Calculations on a free-standing (100) film of 6 cation layers cut from antipolar orthorhombic (Pbca) Hf0.5Zr0.5O2 (indexed on a 10.0 × 5.2 × 5.1 Å cell, Hf and Zr in alternate planes, with 1 × (O added as a peroxide) on each face per 27 Å² cell) with one-shot HSE06 on r2SCAN+rVV10 orbitals and geometries (remark: not checked against measurements) yield an E<sub>surf</sub> (mean of both faces, relative to the crystal and free O2 at 0 K) of 2.00 J/m^2, an energy with respect to the bulk monoclinic (P21/c) phase and isolated O<sub>2</sub> at 0 K of 608.1 meV per cation and a parent-crystal ΔE vs. bulk monoclinic (P21/c) of 54.8 meV per cation.